First-principles data

compound; space group; case; functional; remark; result
MoRu; P-6m2, No. 187; neutral Ru vacancy, 36-atom cell, Ru-rich; PET-OMAD-S (machine-learned potential); -; defect formation energy 3.1 eV
Li3Al2GaO6; P31m; (10-10) surface, 9.3 Å film; r2SCAN; -; electron affinity 3.6 eV
RhCo; P-6m2, No. 187; -; SevenNet-l3i5 (machine-learned potential); without LO-TO splitting; top optical phonon 315 cm-1
TiS2; P-3m1, No. 164; neutral Ti self-interstitial, 27-atom cell; PBE+D3(BJ); -; largest shift of a host atom 0.102 Å